Computed values

Calculations on Co₂WNbTi₂ (I4/mmm) with HSEsol yield a density of electronic states g(E) within roughly 0.4 eV on either side of the Fermi level of 0.633 states/eV per atom.

With WC, we obtain for LiCu8 (C2/m) a density of electronic states g(E) within roughly 0.4 eV on either side of the Fermi level of 0.286 states/eV per atom.

Calculations on W₅V₃ (P4/mmm) with GGA-PBEsol yield a density of electronic states g(E) within roughly 0.4 eV on either side of the Fermi level of 0.587 states/eV per atom.

Calculations on a neutral vacant calcium site in Al₃Cu₇Ca₂ (P2/m) (24-atom supercell) with LDA yield a density of electronic states g(E) within roughly 0.4 eV on either side of the Fermi level of 0.436 states/eV per atom.

With HISS, we obtain for a selenium dopant on a sulfur site in YLaPS (R3m) (1 of 7 replaced) a density of electronic states g(E) within roughly 0.4 eV on either side of the Fermi level of 0.293 states/eV per atom.

With GGA-PBEsol, we obtain for EuFe4Sb12 (Im-3) (remark: not the ground state; doubtful: the run may have ended in a false, metastable or unconverged electronic or spin state) a density of electronic states g(E) within roughly 0.4 eV on either side of the Fermi level of 1.097 states/eV per atom and a spin polarisation of the electronic states near the Fermi level of 9.47 %.

Calculations on a neutral vacant platinum site (site 3 of 3) in AlPt₄La₂Ge₃ (P4̄m2) (30-atom supercell) with r²SCAN yield a density of electronic states g(E) within roughly 0.4 eV on either side of the Fermi level of 0.533 states/eV per atom.

With HSE12s, we obtain for Hf substituting for Co in L10 CoPt (P4/mmm) (1 in 16) a density of electronic states g(E) within roughly 0.4 eV on either side of the Fermi level of 0.296 states/eV per atom, a spin polarisation of the electronic states near the Fermi level of -25.92 %, a net spin magnetic moment per cell of 38.58 Bohr magnetons and a highest spin moment of any atom of 2.594 Bohr magnetons.

Calculations on a rhodium dopant on a nickel site in B20 NiSi (1 of 16 replaced) with GGA-PBEsol yield a density of electronic states g(E) within roughly 0.4 eV on either side of the Fermi level of 0.351 states/eV per atom.

With HSE06, we obtain for a neutral vacant arsenic site in NiNb₄As (P4/mcc) (24-atom supercell) a density of electronic states g(E) within roughly 0.4 eV on either side of the Fermi level of 0.736 states/eV per atom.

Calculations on L12 Ni₃Mn with vdW-DF-cx (remark: doubtful: the average over energy may be far from the value at the Fermi level itself, and can even change the other way) yield a density of electronic states g(E) within roughly 0.4 eV on either side of the Fermi level of 1.191 states/eV per atom and a spin polarisation of the electronic states near the Fermi level of 13.02 %.

With LDA, we obtain for MoWRu4Ni4 (Amm2) a density of electronic states g(E) within roughly 0.4 eV on either side of the Fermi level of 1.244 states/eV per atom.

With r2SCAN+D3(BJ), we obtain for a neutral S vacancy (next to 2 Mo and 1 Ti) in TiMo3S6Se2 (Pmm2) (24-atom cell) a density of electronic states g(E) within roughly 0.4 eV on either side of the Fermi level of 0.215 states/eV per atom.

Calculations on a neutral vacant selenium site (site 2 of 5) in Pt₂TiSSe₅ (P3m1) (36-atom supercell) with rVV10 yield a density of electronic states g(E) within roughly 0.4 eV on either side of the Fermi level of 0.368 states/eV per atom.

Calculations on a neutral Cu vacancy (site 1 of 2) in MgCu2 (P63/mmc) (36-atom cell) with r2SCAN-L yield a density of electronic states g(E) within roughly 0.4 eV on either side of the Fermi level of 0.377 states/eV per atom.

With LDA, we obtain for Al₇Au₁₆Ge (Fmmm) (two solute atoms near each other) a density of electronic states g(E) within roughly 0.4 eV on either side of the Fermi level of 0.245 states/eV per atom.

With optB88-vdW, we obtain for a phosphorus dopant on a selenium site (site 1 of 4) in 4H(a)-TaSe₂ (1 of 24 replaced) a density of electronic states g(E) within roughly 0.4 eV on either side of the Fermi level of 0.669 states/eV per atom.

Calculations on a cadmium dopant on a ruthenium site in rutile RuO₂ (with 12.5% cadmium) with GAM (remark: doubtful: the average over energy may be far from the value at the Fermi level itself, and can even change the other way) yield a density of electronic states g(E) within roughly 0.4 eV on either side of the Fermi level of 0.639 states/eV per atom.

With mTASK, we obtain for neutral antisite nickel on the palladium sublattice in Ni₂PdIrSi₂ (P4mm) (24-atom supercell) a density of electronic states g(E) within roughly 0.4 eV on either side of the Fermi level of 0.340 states/eV per atom.

With r2SCAN+rVV10+SOC, we obtain for WNbS₃Se (P2₁/m) a density of electronic states g(E) within roughly 0.4 eV on either side of the Fermi level of 0.408 states/eV per atom.

Calculations on an antimony dopant on a vanadium site in TiAl3-type Pt₃V (1 of 8 replaced) with r²SCAN (remark: doubtful) yield a density of electronic states g(E) within roughly 0.4 eV on either side of the Fermi level of 0.831 states/eV per atom, a spin polarisation of the electronic states near the Fermi level of 24.48 %, a net spin magnetic moment per cell of 6.01 Bohr magnetons and a highest spin moment of any atom of 1.545 Bohr magnetons.

With LDA, we obtain for a neutral Zr vacancy (8-fold site) in ScZr3Sn2 (P-4m2) (24-atom cell) a density of electronic states g(E) within roughly 0.4 eV on either side of the Fermi level of 0.972 states/eV per atom.

Calculations on a neutral vacant magnesium site in Pt₂IrY₃Mg₃ (P31m) (27-atom supercell) with mBEEF yield a density of electronic states g(E) within roughly 0.4 eV on either side of the Fermi level of 0.606 states/eV per atom.

Calculations on a cadmium dopant on a gold site (4-fold site) in AlGaAu₂Ba (Cmme) (1 of 12 replaced) with r²SCAN yield a density of electronic states g(E) within roughly 0.4 eV on either side of the Fermi level of 0.518 states/eV per atom.

Calculations on a lead dopant on an iridium site in Ir₃Nb (Pm3̄m) (1 of 24 replaced) with HSE12s yield a density of electronic states g(E) within roughly 0.4 eV on either side of the Fermi level of 0.279 states/eV per atom.

With HSE06, we obtain for Cu substituting for Cr in Cr3Si (Pm-3n) (1 in 24) a density of electronic states g(E) within roughly 0.4 eV on either side of the Fermi level of 0.495 states/eV per atom.

With HSEsol, we obtain for NiAuTe4 (P2/m) a density of electronic states g(E) within roughly 0.4 eV on either side of the Fermi level of 0.421 states/eV per atom.

Calculations on neutral antisite magnesium on the gallium sublattice in GaNiRuMg (F4̄3m) (32-atom supercell) with HSE06 yield a density of electronic states g(E) within roughly 0.4 eV on either side of the Fermi level of 0.322 states/eV per atom.

With HSE06, we obtain for Br substituting for S (site 2 of 4) in Y5S7 (C2/m) (1 in 21) a density of electronic states g(E) within roughly 0.4 eV on either side of the Fermi level of 0.191 states/eV per atom.

With r²SCAN, we obtain for GaInCu₄Zr₁₀ (Cmmm) a density of electronic states g(E) within roughly 0.4 eV on either side of the Fermi level of 0.834 states/eV per atom and an energy relative to the composition-weighted average of Zr₅Cu₂In and Zr₅Cu₂Ga in their I4/mmm forms of 4.564 meV per atom.

Calculations on In substituting for Ni in L12 Ni3Fe (Pm-3m) (16.7% In) with HSE12s (remark: doubtful: the run may have ended in a false, metastable or unconverged electronic or spin state) yield a density of electronic states g(E) within roughly 0.4 eV on either side of the Fermi level of 0.242 states/eV per atom, a spin polarisation of the electronic states near the Fermi level of -19.63 %, a net spin magnetic moment per cell of 11.49 Bohr magnetons and a highest spin moment of any atom of 3.560 Bohr magnetons.

With r²SCAN, we obtain for Ti₄La₃CaO₁₂ (Pm) a density of electronic states g(E) within roughly 0.4 eV on either side of the Fermi level of 0.402 states/eV per atom.